## LiGeTe₂ [#166]
r2SCAN+rVV10 results
net magnetic moment: 0.00 μB per atom

## Li₂VPO₄F₂ [#62]
DFT-HSE06 results
remark: the magnetic order is undecided
net magnetic moment: 0.20 μB per atom